Relaxed structures from a DFT study of an N vacancy near the interface of Si3N4 on the polar faces of GaN

They can include metastable forms and reference structures, such as a clean host or a free molecule. Learned potentials proposed many of the starting structures, and made any amorphous part.

A periodic cell (Ga75H21N145Si50, charge +2, net moment 1 μB), relaxed in HSE06:
291
Lattice="11.4786 0 0 -0.4415 11.4701 0 -0.2932 -0.2245 23.9293" pbc="T T T"
H 7.364 10.181 0.005
N 10.214 1.216 0.406
N 9.213 4.276 0.66
N 4.332 11.006 0.731
N 7.014 1.891 0.793
N 6.189 4.92 0.757
N 1.724 0.347 0.853
N 3.892 2.65 0.86
N 3.069 5.707 0.893
N 0.008 6.452 0.878
N 5.295 8.014 0.9
N 2.176 8.759 0.906
N 10.57 9.576 0.919
N 0.815 3.498 0.959
N 8.342 7.289 0.985
N 7.456 10.335 0.997
Ga 8.746 2.412 1.269
Ga 9.259 10.912 1.342
Ga 6.556 0.192 1.43
Ga 0.452 1.585 1.399
Ga 5.74 3.109 1.431
Ga 4.78 6.2 1.424
Ga 3.414 0.827 1.458
Ga 7.89 5.485 1.491
Ga 1.816 6.945 1.506
Ga 10.15 7.792 1.512
Ga 3.941 9.271 1.499
Ga 0.877 10.113 1.468
Ga 2.667 4.02 1.558
Ga 10.935 4.731 1.569
Ga 7.024 8.554 1.583
N 8.818 2.45 3.276
N 9.239 10.9 3.317
N 6.554 0.14 3.386
N 3.504 0.895 3.406
N 0.383 1.68 3.36
N 5.685 3.212 3.378
N 7.907 5.489 3.401
N 4.839 6.263 3.391
N 1.723 7.028 3.446
N 10.12 7.799 3.427
N 3.933 9.314 3.417
N 0.845 10.074 3.421
N 2.604 3.947 3.468
N 10.973 4.744 3.452
N 7.024 8.562 3.48
Ga 1.717 0.402 4.022
Ga 10.113 1.19 4.018
Ga 7.033 1.935 3.968
Ga 9.211 4.199 4.048
Ga 6.126 4.98 4.039
Ga 3.065 5.752 4.048
Ga 10.551 9.616 4.027
Ga 7.474 10.382 4.02
Ga 3.94 2.672 4.056
Ga 0.834 3.439 4.056
Ga -0.033 6.538 4.085
Ga 8.356 7.282 4.067
Ga 5.249 8.036 4.071
Ga 2.155 8.817 4.069
Ga 4.371 11.105 4.064
N 7.022 1.952 5.935
N 1.709 0.428 5.981
N 10.109 1.196 5.972
N 3.926 2.706 5.995
N 0.832 3.472 5.994
N 9.22 4.239 5.98
N 6.13 5.001 5.974
N 3.047 5.768 5.99
N -0.05 6.546 6.014
N 8.349 7.31 5.994
N 5.241 8.061 6
N 2.15 8.844 6.004
N 10.543 9.624 5.972
N 7.467 10.384 5.967
N 4.361 11.126 6.004
Ga 6.573 0.179 6.607
Ga 3.467 0.934 6.635
Ga 0.397 1.696 6.645
Ga 8.772 2.455 6.606
Ga 5.693 3.214 6.605
Ga 2.601 3.986 6.628
Ga 10.995 4.75 6.619
Ga 7.891 5.523 6.595
Ga 4.806 6.271 6.623
Ga 1.733 7.053 6.619
Ga 10.113 7.85 6.62
Ga 7.012 8.599 6.591
Ga 3.916 9.341 6.626
Ga 0.827 10.124 6.639
Ga 9.225 10.886 6.624
N 7.883 5.556 8.525
N 7 8.62 8.531
N 6.553 0.189 8.567
N 3.457 0.959 8.584
N 0.398 1.713 8.607
N 8.764 2.484 8.55
N 5.676 3.231 8.553
N 2.592 4.005 8.58
N 11.003 4.774 8.564
N 4.8 6.278 8.564
N 1.732 7.073 8.553
N 10.115 7.893 8.563
N 3.907 9.344 8.561
N 0.828 10.139 8.603
N 9.216 10.9 8.578
Ga 9.212 4.291 9.126
Ga -0.043 6.592 9.132
Ga 8.339 7.351 9.122
Ga 10.094 1.218 9.189
Ga 6.997 1.975 9.188
Ga 3.911 2.739 9.225
Ga 0.846 3.499 9.245
Ga 6.131 5.009 9.172
Ga 3.028 5.788 9.21
Ga 5.243 8.07 9.151
Ga 2.145 8.848 9.215
Ga 7.445 10.391 9.187
Ga 4.324 11.133 9.169
Ga 1.719 0.436 9.281
Ga 10.552 9.673 9.273
N 9.202 4.352 11.048
N -0.051 6.646 11.049
N 8.342 7.396 11.038
N 10.066 1.253 11.122
N 6.137 4.999 11.126
N 5.247 8.047 11.091
N 4.269 11.102 11.104
N 6.988 1.985 11.156
N 3.905 2.765 11.185
N 0.836 3.53 11.242
N 3.015 5.808 11.158
N 2.151 8.839 11.169
N 7.419 10.408 11.159
N 1.725 0.444 11.261
N 10.553 9.755 11.299
Ga 10.971 4.876 11.617
Ga 6.464 0.183 11.679
Ga 8.776 2.571 11.669
Ga 7.874 5.637 11.687
Ga 4.799 6.258 11.729
Ga 10.098 7.91 11.701
Ga 6.994 8.602 11.697
Ga 3.933 9.294 11.722
Ga 0.35 1.717 11.835
Ga 5.668 3.241 11.783
Ga 1.682 7.062 11.792
Ga 9.127 11.014 11.831
Ga 3.494 0.974 11.857
Ga 2.609 4.059 11.913
Ga 0.924 10.12 11.955
H 0.186 1.506 13.377
N 6.046 0.081 13.505
H 3.773 1.186 13.46
N 8.955 2.972 13.514
N 10.806 5.228 13.545
N 8.083 5.796 13.602
N 4.998 6.119 13.649
N 10.002 7.839 13.599
N 6.973 8.294 13.6
N 1.405 7.172 13.722
N 4.063 8.712 13.739
N 2.932 4.306 13.802
N 8.994 0.049 13.889
N 5.539 3.197 13.914
N 1.561 9.875 13.899
H -0.018 4.556 13.967
Si 9.165 4.595 14.005
H 6.508 3.441 14.141
Si 8.408 7.429 14.101
H 4.279 9.656 14.091
Si -0.215 6.855 14.215
Si 5.491 7.629 14.196
H 0.435 2.657 14.397
Si 4.512 4.682 14.405
Si 2.372 8.402 14.417
Si 5.539 1.401 14.542
H 9.266 11.009 14.452
Si 6.92 11.271 14.526
Si 8.805 1.75 14.672
N 0.522 3.404 15.093
N 7.217 1.435 15.235
Si 2.128 3.927 15.232
Si 0.868 10.693 15.151
N 1.48 0.893 15.46
N 10.656 10.676 15.642
N 9.221 4.35 15.671
N 8.483 7.909 15.797
N 6.557 10.255 15.806
N 4.624 0.549 15.903
N 10.052 1.838 15.891
N 3.302 2.807 15.889
N 5.715 7.681 15.939
N -0.406 6.782 15.97
Si 10.589 3.444 16.084
N 2.79 8.131 16.136
N 4.6 4.903 16.192
H 9.177 5.199 16.209
Si -0.129 0.833 16.251
Si 2.954 1.24 16.301
Si 7.078 8.713 16.317
N 1.858 5.272 16.352
H 7.233 5.471 16.777
Si 9.812 7.608 16.828
Si 4.352 8.021 16.823
N 1.319 10.177 16.77
Si 5.331 10.983 16.833
H 6.302 2.192 17.056
Si 4.393 3.39 17.073
Si 0.393 5.689 17.096
Si 3.289 5.404 17.224
Si -0.325 10.224 17.245
Si 2.595 9.405 17.414
N 4.323 9.67 17.417
N 10.994 4.156 17.568
N 5.578 2.415 17.744
N 10.425 8.873 17.894
N -0.118 0.333 17.971
N 2.478 1.447 17.955
N 9.374 6.417 17.985
N 7.283 9.057 17.981
N 6.91 0.251 18.116
Si 7.794 5.736 18.098
N 3.754 6.778 18.222
H 1.942 0.682 18.337
N 3.307 4.068 18.292
N 0.647 6.55 18.619
Si 9.804 3.819 18.836
Si 7.502 10.547 18.812
H 8.633 1.945 18.915
Si 2.449 2.793 19.035
N 8.108 4.308 19.004
N 6.699 6.697 18.968
Si 5.905 1.299 19.099
N 2.193 9.001 19.063
N 9.596 2.146 19.164
Si 2.135 7.29 19.184
Si 10.459 6.464 19.336
Si 10.466 0.68 19.438
Si 6.612 8.331 19.369
N 9.103 10.686 19.471
Si 5.105 6.445 19.558
Si 10.146 9.245 19.573
N 4.976 -0.014 19.873
N 10.439 4.9 20.04
N 0.963 2.889 20.061
N 5.068 8.099 20.135
N 3.592 2.372 20.237
N 5.418 4.857 20.171
N 9.698 7.718 20.222
N 6.785 9.85 20.224
N 6.292 2.46 20.342
Si 7.054 4.007 20.323
N 2.151 0.258 20.522
N 0.069 9.715 20.518
Si 1.795 10.006 20.476
Si 4.877 9.794 20.731
Si 3.769 0.748 20.774
Si 4.812 3.356 20.772
Si -0.001 4.028 20.975
N 11.038 0.788 21.208
Si 1.148 1.479 21.166
H -0.305 10.434 21.151
N 3.217 9.834 21.566
Si 9.462 7.699 21.938
Si 7.355 10.151 21.858
H 0.299 8.377 22.037
N 8.391 0.354 22.093
N 7.408 4.241 22.068
N 8.38 8.901 22.334
N 5.61 10.165 22.317
N 4.111 0.894 22.448
N 10.335 3.069 22.354
N 4.555 3.612 22.442
N 0.622 4.889 22.371
H 7.595 0.884 22.458
Si 9.875 1.181 22.498
H 5.581 6.061 22.55
N -0.343 7.778 22.521
N 1.742 2.301 22.593
N 9.49 5.997 22.588
Si 8.948 4.39 22.847
Si 5.849 4.661 22.942
Si 4.106 10.776 22.91
Si 3.5 2.359 23.072
Si -0.324 6.193 23.071
Si 0.549 3.369 23.219
H 5.044 7.841 23.812
H 1.898 8.531 23.818
H 10.305 9.276 23.834
H 8.02 7.144 23.901

A periodic cell (Ga75H21N145Si50, charge +1), relaxed in HSE06:
291
Lattice="11.4786 0 0 -0.4415 11.4701 0 -0.2932 -0.2245 23.9293" pbc="T T T"
H 7.286 10.268 0.003
N 10.204 1.265 0.402
N 0.08 6.622 0.54
N 9.236 4.376 0.596
N 6.179 4.97 0.743
N 7.025 1.952 0.786
N 3.879 2.702 0.842
N 2.201 8.846 0.837
N 10.573 9.639 0.776
N 4.332 11.079 0.758
N 1.718 0.42 0.855
N 0.808 3.559 0.917
N 3.087 5.76 0.858
N 8.348 7.349 0.914
N 5.3 8.072 0.889
N 7.452 10.393 0.989
Ga 8.76 2.49 1.24
Ga 9.26 10.967 1.306
Ga 6.558 0.258 1.434
Ga 0.44 1.649 1.393
Ga 5.733 3.163 1.404
Ga 10.975 4.888 1.415
Ga 7.89 5.549 1.431
Ga 4.789 6.255 1.406
Ga 1.827 7.022 1.382
Ga 10.172 7.845 1.35
Ga 0.878 10.17 1.4
Ga 3.41 0.889 1.457
Ga 2.662 4.08 1.514
Ga 3.952 9.333 1.49
Ga 7.035 8.604 1.557
N 8.828 2.504 3.25
N 0.382 1.733 3.348
N 10.989 4.832 3.329
N 10.138 7.844 3.305
N 9.249 10.939 3.281
N 6.562 0.19 3.386
N 3.504 0.942 3.404
N 5.686 3.255 3.36
N 2.607 3.997 3.431
N 7.912 5.54 3.35
N 4.845 6.31 3.374
N 1.725 7.081 3.355
N 3.94 9.359 3.407
N 0.844 10.116 3.365
N 7.034 8.606 3.456
Ga 1.715 0.442 3.998
Ga 10.114 1.233 3.996
Ga 7.041 1.989 3.953
Ga 3.938 2.723 4.04
Ga 0.829 3.508 4.002
Ga 9.237 4.263 3.983
Ga 6.135 5.025 4.012
Ga 3.059 5.806 4.001
Ga -0.023 6.599 4.02
Ga 8.382 7.327 4.011
Ga 2.153 8.857 4.027
Ga 10.558 9.646 3.977
Ga 7.483 10.422 4.002
Ga 5.259 8.077 4.055
Ga 4.375 11.15 4.057
N 7.03 1.984 5.922
N 9.236 4.272 5.929
N 8.366 7.339 5.949
N 10.549 9.646 5.932
N 1.711 0.454 5.963
N 10.112 1.221 5.953
N 3.928 2.739 5.982
N 0.83 3.51 5.952
N 6.14 5.031 5.952
N 3.047 5.804 5.955
N -0.043 6.58 5.961
N 5.25 8.091 5.986
N 2.153 8.872 5.971
N 7.477 10.411 5.951
N 4.367 11.155 5.997
Ga 6.583 0.206 6.598
Ga 3.47 0.961 6.626
Ga 0.401 1.73 6.623
Ga 8.782 2.491 6.587
Ga 5.699 3.243 6.593
Ga 2.6 4.02 6.604
Ga 11.001 4.787 6.593
Ga 7.906 5.551 6.566
Ga 4.81 6.297 6.604
Ga 1.734 7.083 6.6
Ga 10.124 7.875 6.601
Ga 7.026 8.621 6.575
Ga 3.919 9.366 6.615
Ga 0.83 10.148 6.623
Ga 9.235 10.908 6.611
N 8.772 2.498 8.538
N 5.684 3.239 8.543
N 11.007 4.791 8.543
N 7.895 5.567 8.503
N 4.805 6.287 8.549
N 1.733 7.087 8.54
N 10.125 7.904 8.548
N 7.012 8.626 8.519
N 6.564 0.196 8.558
N 3.463 0.967 8.578
N 0.404 1.728 8.593
N 2.593 4.019 8.56
N 3.91 9.354 8.553
N 0.831 10.147 8.592
N 9.229 10.907 8.57
Ga 9.22 4.302 9.128
Ga -0.039 6.602 9.142
Ga 8.352 7.357 9.124
Ga 5.252 8.079 9.146
Ga 10.101 1.227 9.189
Ga 7.005 1.98 9.191
Ga 3.914 2.752 9.219
Ga 0.848 3.515 9.241
Ga 6.143 5.018 9.163
Ga 3.03 5.8 9.205
Ga 2.149 8.858 9.224
Ga 7.455 10.397 9.188
Ga 4.334 11.14 9.175
Ga 1.722 0.443 9.28
Ga 10.56 9.677 9.285
N 8.36 7.385 11.04
N 10.071 1.244 11.128
N 9.209 4.344 11.052
N 6.15 4.987 11.116
N -0.05 6.637 11.062
N 5.258 8.041 11.085
N 4.285 11.092 11.11
N 6.995 1.965 11.161
N 3.906 2.761 11.176
N 0.836 3.53 11.237
N 3.016 5.804 11.153
N 2.154 8.834 11.182
N 7.431 10.397 11.159
N 1.729 0.43 11.26
N 10.561 9.742 11.32
Ga 6.477 0.161 11.718
Ga 8.781 2.564 11.686
Ga 10.971 4.871 11.651
Ga 7.881 5.63 11.708
Ga 4.806 6.247 11.724
Ga 10.106 7.897 11.746
Ga 7.01 8.588 11.709
Ga 3.941 9.28 11.744
Ga 0.36 1.712 11.841
Ga 5.673 3.224 11.789
Ga 1.683 7.053 11.82
Ga 3.5 0.965 11.856
Ga 2.611 4.053 11.925
Ga 9.132 11.002 11.853
Ga 0.936 10.11 12.004
H 0.213 1.504 13.383
H 3.767 1.136 13.451
N 8.945 2.948 13.536
N 6.074 0.007 13.551
N 10.8 5.2 13.589
N 8.088 5.783 13.623
N 5.013 6.089 13.631
N 6.994 8.279 13.603
N 1.405 7.135 13.746
N 10.013 7.81 13.65
N 4.066 8.678 13.739
N 2.934 4.274 13.811
N 9.002 0 13.928
N 5.549 3.14 13.9
H -0.022 4.523 14.001
N 1.57 9.826 13.959
H 6.516 3.386 14.136
Si 9.15 4.572 14.051
H 4.277 9.615 14.112
Si 8.413 7.416 14.155
Si 5.503 7.605 14.194
Si -0.204 6.825 14.286
H 0.445 2.629 14.446
Si 4.526 4.646 14.394
Si 2.387 8.35 14.469
H 9.291 10.972 14.477
Si 5.564 1.34 14.578
Si 6.935 11.193 14.61
Si 8.81 1.713 14.694
N 0.529 3.38 15.135
N 7.23 1.385 15.269
Si 2.143 3.908 15.266
Si 0.903 10.602 15.258
N 1.498 0.811 15.518
N 9.181 4.314 15.717
N 10.678 10.62 15.698
N 4.625 0.482 15.922
N 10.074 1.81 15.889
N 3.302 2.754 15.893
N 5.711 7.661 15.906
N 8.486 7.864 15.868
N 6.581 10.195 15.924
Si 10.584 3.429 16.118
N 4.626 4.839 16.144
N -0.377 6.762 16.057
N 2.803 8.056 16.156
Si -0.123 0.789 16.274
Si 2.976 1.19 16.325
H 9.055 5.122 16.308
N 1.889 5.239 16.395
Si 7.054 8.614 16.424
Si 9.826 7.581 16.91
Si 4.377 7.957 16.865
N 1.323 10.066 16.906
Si 5.265 10.889 16.909
H 6.294 2.11 17.032
Si 4.406 3.364 17.057
Si 3.365 5.433 17.221
Si 0.452 5.666 17.195
Si -0.331 10.196 17.315
N 4.259 9.591 17.517
N 10.968 4.145 17.599
Si 2.523 9.164 17.601
N 5.584 2.368 17.723
H 6.79 6.303 17.764
N -0.154 0.32 18.002
N 2.513 1.41 17.974
N 10.406 8.867 17.969
N 9.426 6.422 18.102
N 4.021 6.75 18.074
N 7.146 8.83 18.133
N 6.867 0.174 18.162
N 3.331 4.055 18.279
H 2.024 0.633 18.392
Si 7.882 6.057 18.714
Si 9.703 3.838 18.818
N 0.697 6.425 18.777
Si 7.416 10.417 18.846
H 8.522 1.943 18.929
Si 2.438 2.786 19.004
N 8.026 4.381 19.04
Si 5.892 1.31 19.116
N 9.496 2.147 19.127
N 2.09 8.799 19.301
Si 10.37 0.674 19.417
Si 10.567 6.428 19.425
N 9.03 10.643 19.491
Si 6.576 8.207 19.687
Si 10.174 9.258 19.657
Si 4.241 6.527 19.809
N 4.953 0.026 19.917
N 0.917 2.812 19.988
Si 1.825 7.131 19.976
N 10.371 4.836 20.061
N 5.283 5.021 20.184
N 7.52 6.885 20.214
N 4.966 8.07 20.201
N 3.514 2.42 20.28
N 6.198 2.57 20.318
Si 6.936 4.129 20.334
N 9.962 7.73 20.343
N 6.674 9.846 20.284
N 2.152 0.248 20.524
N 0.024 9.806 20.646
Si 1.762 9.996 20.567
Si 4.717 3.473 20.734
Si 3.746 0.8 20.791
Si 4.822 9.818 20.763
Si -0.047 3.908 20.906
Si 1.119 1.449 21.127
N 10.98 0.805 21.185
H -0.351 10.587 21.191
Si 8.713 7.396 21.455
H 0.371 8.143 21.463
N 0.837 7.233 21.55
N 3.189 9.857 21.648
Si 7.279 10.13 21.888
N 7.375 4.34 22.072
N 8.367 0.311 22.15
N 10.278 3.044 22.325
N 0.643 4.739 22.259
N 8.213 8.773 22.279
N 4.501 3.676 22.431
N 9.566 6.078 22.386
N 5.564 10.188 22.369
N 4.104 0.936 22.462
Si 9.838 1.193 22.485
H 7.586 0.826 22.572
N 1.702 2.242 22.577
H 5.525 6.136 22.574
Si -0.123 6.228 22.657
Si 8.964 4.463 22.774
Si 5.802 4.728 22.923
Si 4.076 10.823 22.935
Si 3.472 2.398 23.049
Si 0.513 3.312 23.174
H 1.964 8.618 23.747
H 10.225 9.397 23.686
H 8.005 7.284 23.836
H 5.044 7.903 23.801

A periodic cell (Ga75H21N145Si50, net moment 1 μB), relaxed in HSE06:
291
Lattice="11.4786 0 0 -0.4415 11.4701 0 -0.2932 -0.2245 23.9293" pbc="T T T"
H 7.268 10.233 0.033
N 10.158 1.152 0.496
N -0.006 6.558 0.631
N 9.197 4.34 0.737
N 6.992 1.92 0.828
N 3.835 2.67 0.845
N 6.15 4.943 0.764
N 2.151 8.799 0.845
N 10.527 9.573 0.817
N 4.288 11.044 0.764
N 1.676 0.375 0.88
N 0.752 3.474 0.92
N 3.041 5.719 0.884
N 5.252 8.031 0.891
N 8.297 7.309 0.962
N 7.405 10.348 1.024
Ga 8.739 2.437 1.282
Ga 6.518 0.222 1.444
Ga 0.389 1.598 1.426
Ga 5.689 3.13 1.415
Ga 4.744 6.211 1.409
Ga 1.771 6.975 1.389
Ga 10.117 7.79 1.404
Ga 0.83 10.125 1.409
Ga 9.219 10.908 1.353
Ga 3.366 0.857 1.459
Ga 2.577 4.027 1.491
Ga 10.95 4.806 1.48
Ga 7.856 5.513 1.485
Ga 3.903 9.294 1.487
Ga 6.983 8.563 1.573
N 8.79 2.465 3.295
N 9.208 10.896 3.324
N 6.523 0.159 3.402
N 3.468 0.913 3.411
N 0.346 1.693 3.385
N 5.647 3.228 3.374
N 2.564 3.963 3.428
N 10.961 4.789 3.388
N 7.87 5.511 3.402
N 4.807 6.28 3.382
N 1.684 7.05 3.37
N 10.095 7.809 3.353
N 3.9 9.329 3.408
N 0.805 10.082 3.381
N 6.99 8.575 3.475
Ga 1.681 0.408 4.006
Ga 10.077 1.196 4.02
Ga 7.002 1.96 3.963
Ga 3.897 2.698 4.038
Ga 0.799 3.468 4.026
Ga 9.201 4.228 4.01
Ga 6.093 4.997 4.028
Ga 3.019 5.769 3.992
Ga -0.058 6.564 4.042
Ga 8.337 7.3 4.037
Ga 2.116 8.824 4.03
Ga 10.521 9.612 4
Ga 7.441 10.391 4.017
Ga 5.216 8.047 4.06
Ga 4.336 11.122 4.058
N 6.996 1.968 5.935
N 1.682 0.436 5.973
N 10.081 1.203 5.976
N 3.895 2.723 5.985
N 0.803 3.49 5.974
N 9.204 4.254 5.955
N 6.105 5.012 5.968
N 3.014 5.782 5.954
N -0.074 6.561 5.981
N 8.331 7.324 5.973
N 5.216 8.073 5.994
N 2.123 8.853 5.976
N 10.518 9.628 5.952
N 7.442 10.394 5.966
N 4.335 11.139 6
Ga 6.55 0.192 6.602
Ga 3.441 0.948 6.626
Ga 0.371 1.712 6.632
Ga 8.749 2.473 6.598
Ga 5.664 3.225 6.599
Ga 2.571 4.003 6.611
Ga 10.972 4.768 6.605
Ga 7.872 5.534 6.575
Ga 4.774 6.279 6.605
Ga 1.706 7.063 6.6
Ga 10.093 7.859 6.608
Ga 6.992 8.607 6.581
Ga 3.887 9.353 6.612
Ga 0.8 10.131 6.625
Ga 9.204 10.892 6.62
N 8.746 2.495 8.546
N 5.655 3.236 8.549
N 7.868 5.562 8.509
N 4.777 6.282 8.549
N 1.708 7.08 8.538
N 6.989 8.625 8.522
N 3.886 9.354 8.549
N 6.539 0.197 8.561
N 3.439 0.969 8.577
N 0.378 1.73 8.597
N 2.57 4.015 8.567
N 10.984 4.785 8.552
N 10.099 7.9 8.551
N 0.804 10.145 8.588
N 9.203 10.907 8.575
Ga 9.197 4.3 9.132
Ga -0.066 6.598 9.138
Ga 8.328 7.352 9.12
Ga 5.227 8.075 9.132
Ga 10.078 1.228 9.193
Ga 6.981 1.983 9.193
Ga 3.888 2.751 9.23
Ga 6.117 5.015 9.163
Ga 3.004 5.795 9.207
Ga 2.123 8.855 9.207
Ga 7.432 10.4 9.186
Ga 4.31 11.144 9.169
Ga 1.696 0.445 9.269
Ga 0.827 3.514 9.251
Ga 10.533 9.675 9.28
N 8.343 7.388 11.032
N 10.057 1.261 11.128
N 9.192 4.355 11.052
N 6.131 4.997 11.114
N -0.076 6.646 11.053
N 5.243 8.048 11.063
N 4.27 11.11 11.101
N 1.702 0.45 11.232
N 6.981 1.987 11.16
N 3.887 2.776 11.188
N 0.825 3.547 11.248
N 2.993 5.814 11.153
N 2.132 8.845 11.154
N 7.417 10.415 11.153
N 10.535 9.752 11.304
Ga 6.463 0.181 11.703
Ga 8.768 2.58 11.692
Ga 10.953 4.882 11.655
Ga 7.864 5.637 11.709
Ga 4.785 6.258 11.708
Ga 10.086 7.908 11.741
Ga 6.997 8.601 11.679
Ga 3.924 9.296 11.699
Ga 0.346 1.729 11.842
Ga 5.654 3.24 11.789
Ga 1.654 7.069 11.798
Ga 3.469 0.972 11.861
Ga 9.12 11.021 11.854
Ga 2.599 4.073 11.953
Ga 0.909 10.134 11.958
H 3.671 1.121 13.436
H 0.215 1.54 13.387
N 6.115 0.093 13.541
N 8.959 2.981 13.537
N 10.792 5.226 13.587
N 8.072 5.79 13.621
N 5.004 6.124 13.609
N 9.986 7.83 13.643
N 6.988 8.301 13.564
N 1.365 7.192 13.713
N 4.051 8.733 13.663
N 2.938 4.334 13.84
N 9.042 0.048 13.902
N 5.569 3.19 13.913
N 1.521 9.909 13.869
H -0.025 4.559 14.012
H 4.265 9.664 14.05
H 6.539 3.463 14.11
Si 9.152 4.6 14.069
Si 8.389 7.426 14.143
Si 5.491 7.648 14.136
Si -0.23 6.853 14.288
Si 4.533 4.702 14.421
Si 2.344 8.439 14.372
H 0.483 2.705 14.484
H 9.333 11.025 14.47
Si 5.652 1.417 14.595
Si 6.986 11.233 14.577
Si 8.863 1.754 14.702
N 0.551 3.463 15.164
Si 0.852 10.691 15.17
N 7.291 1.415 15.292
Si 2.162 3.992 15.316
N 1.516 0.886 15.499
N 10.635 10.715 15.632
N 9.19 4.345 15.734
N 5.692 7.689 15.841
N 4.69 0.588 15.884
N 10.107 1.872 15.91
N 3.349 2.844 15.917
N 8.449 7.842 15.855
N 6.65 10.215 15.873
N 2.771 8.211 16.019
N -0.416 6.756 16.052
Si 10.605 3.494 16.16
N 4.669 4.925 16.181
Si -0.097 0.845 16.3
Si 3.017 1.266 16.287
H 9.002 5.116 16.358
Si 7.034 8.616 16.408
N 1.929 5.316 16.456
Si 4.328 8.054 16.708
N 1.239 10.108 16.776
Si 5.348 10.957 16.826
Si 9.761 7.533 16.92
H 6.371 2.17 17.081
Si 4.481 3.433 17.086
Si 0.461 5.738 17.223
Si -0.398 10.193 17.236
Si 3.408 5.502 17.296
N 4.288 9.699 17.304
Si 2.56 9.384 17.397
N 11.03 4.183 17.633
N 5.645 2.4 17.765
H 6.729 6.05 17.839
N 2.582 1.434 17.94
N 10.339 8.867 17.908
N -0.15 0.294 17.993
N 3.9 6.967 18.003
N 6.91 0.139 18.132
N 9.32 6.406 18.13
N 7.077 8.799 18.121
N 3.436 4.115 18.318
H 2.054 0.681 18.356
H 8.764 1.966 18.573
N 0.596 6.618 18.734
Si 7.815 5.919 18.821
Si 7.429 10.366 18.855
Si 2.608 2.791 19.007
Si 9.942 3.805 18.993
Si 5.946 1.238 19.096
N 9.6 2.113 19.134
N 2.379 9.117 19.101
N 8.266 4.311 19.237
Si 10.392 0.626 19.444
Si 10.494 6.426 19.418
Si 3.39 7.715 19.476
N 9.045 10.603 19.487
Si 10.168 9.211 19.617
Si 6.471 8.177 19.672
N 4.963 -0.006 19.887
N 1.145 2.908 19.98
N 5.723 4.615 20.14
N 10.638 4.852 20.138
N 4.833 8.286 20.138
N 3.728 2.352 20.208
Si 1.606 6.472 20.268
N 7.408 6.87 20.252
N 6.708 9.812 20.306
N 6.426 2.287 20.394
N 9.886 7.719 20.364
N 2.134 0.307 20.471
Si 7.232 3.813 20.486
N 0.084 9.757 20.515
Si 1.797 10.06 20.452
Si 0.741 4.441 20.697
Si 3.75 0.75 20.782
Si 4.956 3.257 20.821
Si 4.856 9.93 20.76
Si 1.104 1.515 21.087
H -0.285 10.514 21.103
N 10.987 0.82 21.18
Si 8.637 7.341 21.484
H 0.375 8.079 21.53
N 3.164 9.913 21.611
N 0.714 7.134 21.703
Si 7.278 10.078 21.923
N 8.379 0.236 22.191
N 7.432 4.095 22.219
N 4.555 3.587 22.449
N 0.578 4.69 22.424
N 9.463 5.981 22.438
N 8.16 8.704 22.353
N 5.548 10.212 22.38
H 7.582 0.772 22.547
N 4.069 0.918 22.462
Si 9.813 1.158 22.55
H 5.627 5.998 22.456
N 1.658 2.237 22.569
N 10.107 2.905 22.59
Si -0.267 6.139 22.765
Si 8.993 4.3 22.896
Si 5.863 4.622 22.947
Si 4.036 10.806 22.94
Si 3.415 2.371 23.052
Si 0.334 3.213 23.143
H 10.152 9.327 23.729
H 5.007 7.861 23.804
H 1.9 8.568 23.755
H 7.974 7.228 23.88
